| crystal | space group | case | theory | E_f [eV] |
|---|---|---|---|---|
| TiWCoPt | Pmmm | neutral Pt vacancy, 32-atom cell, from the pure elements | DFT-PBEsol | 4.0 |
| PbCd3S4 | Pm | neutral V_Cd center (site 1 of 3), 32-atom cell, from the pure elements | DFT-PBEsol | 2.7 |
| Cu2InSe2S | Cc | neutral S_Se center (next to 2 Cu and 2 In), 36-atom cell, from the pure elements | PET-OMAD-S (machine-learned potential) | -0.2 |
| InGa2AlAs4 | I-4 | neutral In_i center, 40-atom cell, from the pure elements | r2SCAN+D3(BJ) | 4.3 |